Calculated properties

Within r2SCAN+rVV10, EtOH adsorbed on fluorinated α-Al2O3(0001), with 15.3 bridging F per nm² (coverage 0.73 per nm², intact) is found to have a shortest nonbonded O···Al distance between adsorbate O and surface Al of 3.27 angstrom.